r2SCAN meta-GGA gives the hexagonal molybdenum dinitride (0001) surface in P63/mmc, hexagonal (slab: large) a r²SCAN ΔE_ads(F) of 1.18 eV.
r2SCAN meta-GGA predicts that the (100) surface of Ti3ON3 in I-43m has a r²SCAN ΔE_ads(F) of -1.49 eV.
r2SCAN meta-GGA gives the (11-21) surface of Fe6Ge2P in P-62m (slab: large) a r²SCAN ΔE_ads(F) of -0.74 eV.
r2SCAN meta-GGA gives the (110) surface of Co5Au2Al6 in I4/mmm (slab: large) a r²SCAN ΔE_ads(F) of -1.04 eV.
r2SCAN meta-GGA predicts that the trigonal Ti3Ag4C2 (0001) surface in P-3m1, trigonal (slab: large) has a r²SCAN ΔE_ads(F) of -0.12 eV.
r2SCAN meta-GGA predicts that the (211) surface of tetragonal Fe2B in I4/mcm (slab: large) has a r²SCAN ΔE_ads(F) of -1.00 eV.
r2SCAN meta-GGA gives the tetragonal Ti2Ag2Al (001) surface in I4/mmm, tetragonal (slab: large) a r²SCAN ΔE_ads(F) of -0.47 eV.
r2SCAN meta-GGA gives the cubic ScZr3C4 (100) surface in Pm-3m, cubic (slab: large) a r²SCAN ΔE_ads(F) of -0.55 eV.
r2SCAN meta-GGA gives the tetragonal Mn5Al8 (121) surface in I4/m, tetragonal (slab: large) a r²SCAN ΔE_ads(F) of -1.87 eV.
r2SCAN meta-GGA gives the rhombohedral Zr3C (0001) surface in R-3m, rhombohedral a r²SCAN ΔE_ads(F) of -3.36 eV.
r2SCAN meta-GGA gives the (10-1) surface of Fe3Al8 in C2/c a r²SCAN ΔE_ads(F) of -2.18 eV.
r2SCAN meta-GGA predicts that the tetragonal tricobalt boride (110) surface in I-4, tetragonal (slab: large) has a r²SCAN ΔE_ads(F) of -0.61 eV.
r2SCAN meta-GGA gives the L10 NiPt (101) surface (slab: large) a r²SCAN ΔE_ads(F) of -0.21 eV.
r2SCAN meta-GGA predicts that the hexagonal Ti2SbTe2 (0001) surface in P63/mmc, hexagonal (slab: large) has a r²SCAN ΔE_ads(F) of 0.35 eV.
r2SCAN meta-GGA predicts that the C54 niobium disilicide (311) surface in Fddd, orthorhombic (slab: large) has a r²SCAN ΔE_ads(F) of -1.97 eV.
r2SCAN meta-GGA gives the tetragonal Ti2Ir2Au2Al (001) surface in I4/mmm, tetragonal (slab: large) a r²SCAN ΔE_ads(F) of 0.28 eV.